Calculated properties

Crystal; Space group; System; Functional; Remark; Result
interstitial H near the interface of Al2O3 on Al0.25Ga0.75N(0001); -; 4.6 Å into the amorphous Al2O3 from interface 2, the N face, (000-1), of Al0.25Ga0.75N against Al2O3, bonded to 1 O at charge +1, bonded to 1 Al at charge -1; HSE06; "one site in one model; its depth differs with its charge"; "net spin moment (charge state +1) 0.00 μB; length of the H atom's shortest bond, to O (charge state +1) 0.984 Å; intrinsic atomic orbital (IAO) charge of the H atom (charge state +1) 0.40 e"
amorphous ternary oxide containing indium and zinc in a mole ratio of 5 to 1; -; "Zn atom (bonded to 5 O; 3.16 Å from the defect) at an O vacancy holding one H (charge +1; as H on metal; the missing O was bonded to 2 In and 1 Zn; nearest metals Zn at 1.9 Å, In at 2.2 Å, In at 2.5 Å, Zn at 3.2 Å and In at 3.2 Å)"; r2SCAN; "such values missed their lab check; a learned potential made the glass"; "quadrupole coupling C_Q of ⁶⁷Zn -12.4 MHz; field-gradient asymmetry η 0.51"
gas-phase dissociative electron attachment e⁻ + WOCl4(NCMe) → WOCl3(NCMe)⁻ (rearranged) + Cl; -; NCMe: acetonitrile; B2GP-PLYP-D3(BJ)//ωB97X-D3(BJ); not checked against measurements; thermochemical threshold energy at 0 K 0.04 eV
(0001)-oriented LaF3 surface; -; ligand transfer F* + HI → I* + HF, which hands I to a top La atom (originally bonded to 9 F), in-plane supercell area: 1.33 nm2; HSE06-D3(BJ)//r2SCAN+rVV10; "r2SCAN+rVV10 missed its lab check on barriers; a higher saddle may lie on the way; a lower path may exist; other bonds change too; the saddle may be that of another motion"; "activation barrier (from the adsorbed state) 0.01 eV; transition-state energy (relative to the separated reactants) -0.46 eV; reverse barrier (from the adsorbed products) 0.43 eV"
β-Ga2O3; -; H–Ti defect pair (H(i)–Ti(Ga)), charge +1, spin 1/2, on the Ga site with 6 O at a mean 2.00 Å, about C1 symmetry, nucleus: H with 1 O at 0.98 Å, part of the defect, 2.86 Å from the atom with the most spin; DD-PBE0 on HSE06 geometries; -; "isotropic ¹H hyperfine coupling a 0.58 MHz; axial ¹H hyperfine coupling b (A∥ = a + 2b) 3.25 MHz; net spin on the atom (in its Voronoi cell) 0.001 electrons"
reaction Al(CH3CH(CH2)CH3)3* + ZrCp2Cl2* → Al(CH3CH(CH2)CH3)3Cl* + ZrCp2Cl* on Al-terminated D023-ZrAl3(110); -; -; harmonic transition-state theory on rev-vdW-DF2; "this method missed its lab check on barriers; a reactant or product has no intact minimum"; log10 of the backward rate constant in s⁻¹ (300 °C, per site at unit coverages) -5.7
the fourth transition state in the aqueous cleavage of the Si-Ge bond of SiH2(GeH3)-GeH3 (a cluster model of SiGe) by F⁻; -; "4 further explicit waters, etchant at 1 mol/L, associative path; at this point: H transfer"; ωB97M-V/SMD//B3LYP-D4; -; "intrinsic atomic orbital charge on the central Si 0.95 e; intrinsic atomic orbital charge on the leaving Ge -0.12 e"
α-cristobalite SiO2(101) slab with 4.9 single Si–OH groups per square nanometer of surface; -; "reaction O-Si(NCO)3* + H2O → O-Si(NCO)2(OH)* + HNCO (co-reactant's ligand exchange; following O-H* + Si(NCO)4 → O-Si(NCO)3* + HNCO; the grafted Si is bonded to one O of the surface), computational cell spanning 1.63 nm^2"; transition-state theory on RPBE//r2SCAN+rVV10; r2SCAN+rVV10 missed its lab check on barriers; "log10 of the rate constant of crossing the barrier in s⁻¹ (from the adsorbed state, 300 °C) 0.8; log10 of the rate constant of crossing the barrier in s⁻¹ (from the adsorbed state, 400 °C) 2.3"
monoclinic HfO2; P2_1/c; Li–vacancy defect pair (Li(i)–Vac(Hf)), in the q = -1 charge state; r2SCAN; such values missed their lab check; "initial-state O 1s binding-energy shift from the perfect crystal (one atom 2.6 Å from the defect's centre) -0.77 eV; initial-state O 1s binding-energy shift from the perfect crystal (one atom 3.5 Å from the defect's centre, the lower in value of 2 sorts there) -0.22 eV; initial-state O 1s binding-energy shift from the perfect crystal (one atom 3.5 Å from the defect's centre, the higher in value of 2 sorts there) -0.13 eV; initial-state O 1s binding-energy shift from the perfect crystal (mean over 2 atoms 3.6 Å from the defect's centre) -0.29 eV"
elementary step CHOH* → CH* + OH* over Al/Cu-terminated CuAl2(101) (θ phase); -; -; harmonic transition-state theory on RPBE//rev-vdW-DF2; -; "log10 of the forward rate constant in s⁻¹ (200 °C) 10.7; log10 of the forward rate constant in s⁻¹ (300 °C) 11.2; log10 of the forward rate constant in s⁻¹ (400 °C) 11.6; log10 of the backward rate constant in s⁻¹ (300 °C, per site at unit coverages) -1.3"
clean (111) surface of copper; -; "surface Cu atom (bonded to 9 Cu, and to Ga and I of the adsorbate; level with the adsorbate-free surface's top heavy atom) beside reacted GaI3 (split into GaI (on Cu) and 2 × I (on Cu)), areal coverage of 1.14 per square nanometer"; PBEsol ΔSCF on r2SCAN+rVV10 geometries; "its lab check passed, but had no case like this; other products may be lower"; "core-level Cu 2p3/2 binding energy (from the Fermi level, calibrated to one measured line) 932.79 eV; core-level Cu 2p3/2 binding-energy shift (relative to the substrate's own line) -0.02 eV"
amorphous ternary oxide containing indium and zinc in a mole ratio of 1 to 1; -; "Zn atom (bonded to 4 O; 3.81 Å from the defect) at an O vacancy (charge +2; the missing O was bonded to 1 In and 3 Zn; nearest metals In at 1.9 Å, Zn at 2.2 Å, Zn at 2.6 Å, Zn at 3.0 Å and Zn at 3.3 Å)"; HSE06 on r2SCAN geometries; "such values missed their lab check; a learned potential made the glass; includes a lasting rearrangement of the glass"; quadrupole coupling C_Q of ⁶⁷Zn 37.5 MHz
monoclinic (P21/c) HfO2 with Mg on 6.25% of the cation sites and compensating vacancies on 3.12% of the O sites; -; clamped to the polar phase's (111) plane at 0% biaxial strain, in its own lowest orientation, one quasi-random Hf30Mg2O62 cell; r2SCAN+rVV10; "not checked against measurements; the monoclinic phase is strongly distorted"; energy relative to the polar Pca21 film 35.4 meV per formula unit
wet-etch step in which aqueous F⁻ together with NH4⁺ breaks the Si-Ge bond of Si(GeH3)2(OH)-GeH3 (cluster model for SiGe); -; 3 extra explicit H2O, [preassociated etchant] = 1 M, associative mechanism; ωB97M-V/SMD//B3LYP-D4; "this method missed its lab check; ωB97M-V's barriers for Ge and SiGe are far above those from measured etch rates"; "gas-phase electronic part of the Gibbs energy barrier at 25 °C -13.8 kJ/mol; continuum solvation part of the Gibbs energy barrier at 25 °C -8.8 kJ/mol; zero-point part of the Gibbs energy barrier at 25 °C 7.8 kJ/mol; thermal enthalpy part of the Gibbs energy barrier at 25 °C -2.0 kJ/mol; entropic (-TΔS) part of the Gibbs energy barrier at 25 °C 61.8 kJ/mol"
amorphous ternary oxide containing indium and zinc in a mole ratio of 2 to 1; -; O atom (neighbours In at 2.12 Å (which has 5 O), In at 2.15 Å (6 O), In at 2.39 Å (6 O), In at 2.40 Å (6 O)), quenched, defect-free, sample ID 2, 1 eV broadening applied, energy calibrant: measured ZnO peak; r2SCAN with half a core hole; "such values missed their lab check; a learned potential made the glass"; "onset of the O K-edge absorption (where the cross-section reaches 0.25 Mb) 531.22 eV; centroid of the O K-edge absorption (over 528 to 548 eV) 537.74 eV; peak energy of the O K-edge absorption (1st of 2 peaks) 533.2 eV; peak energy of the O K-edge absorption (2nd of 2 peaks) 539.4 eV"
gaseous GaCl3(NMe3); -; name: trichloro(trimethylamine)gallium; G0W0@ωB97X-D3(BJ)//ωB97X-D3(BJ); not checked against measurements; "binding energy of occupied level 8 (counted from the highest, with levels of like energy grouped) 14.6 eV; binding energy of occupied level 9 (counted from the highest, with levels of like energy grouped) 15.1 eV; binding energy of occupied level 10 (counted from the highest, with levels of like energy grouped) 15.5 eV; binding energy of occupied level 11 (counted from the highest, with levels of like energy grouped) 17.4 eV; binding energy of occupied level 12 (counted from the highest, with levels of like energy grouped) 18.2 eV; binding energy of occupied level 13 (counted from the highest, with levels of like energy grouped) 21.4 eV"